First-principles data

Crystal	Symmetry	observed	Theory	Rigidity modulus [GPa]	E-modulus [GPa]	Poisson's coefficient ν	Calculated density [g/cm^3]	Bulk modulus [GPa]	Elastic anisotropy (universal index)
Au2SiTe4	No. 121	-	r2SCAN+rVV10	10.3	28.5	0.38	7.53	38.0	1.1
MoMnSr2O6	No. 1	MoMnSr2O6 ((NH4)3FeF6 type, Fm-3m): density = 5.516 g/cm³ (X-ray density)	r2SCAN+U	64.8	168	0.29	5.56	134	0.21
TaVSi4	P2	-	r²SCAN	156	368	0.18	7.04	189	0.06
In2MgSc	No. 123	-	r²SCAN	46.2	112	0.21	5.69	64.5	0.07
Al2MnMo	No. 99	-	r²SCAN	119	287	0.20	6.26	161	0.97
Bi4AgF13	No. 82	-	r²SCAN	27.7	70.6	0.28	7.91	52.5	0.09
Mo7V	No. 123	-	r²SCAN	120	313	0.30	9.78	264	0.32
InCuSm	No. 189	-	r²SCAN	28.4	76.1	0.34	8.37	78.7	7.6
Ca4Rh3H12	Im-3m	-	r²SCAN	47.4	120	0.26	4.18	84.6	0.15
La6CSe3S2	No. 12	-	r2SCAN+rVV10	44.3	112	0.27	6.09	80.9	1.5
Fe2Ca3Si3O12	No. 230	shear modulus = 90 GPa (andradite, garnet, single crystal, 298 K, 96 mol% andradite), density = 3.84 g/cm³ (garnet, demantoid), bulk modulus = 157 GPa (andradite garnet, adiabatic)	r2SCAN+U	87.8	222	0.26	3.84	155	0.03
Co2MoNb2Ta	No. 42	-	r²SCAN	84.1	225	0.34	10.7	233	0.27
In2GaSn	P4/mmm	-	r²SCAN	4.2	12.4	0.46	7.03	45.3	13
C12H12Na2O14Rb2	No. 2	-	r2SCAN+rVV10	13.0	32.7	0.26	2.21	18.2	6.1
Cu4Sr3Ge4	No. 71	-	r²SCAN	37.1	94.0	0.27	5.84	67.0	0.09
Ca2WO5	P21/c	-	r²SCAN	62.7	161	0.28	5.56	122	0.65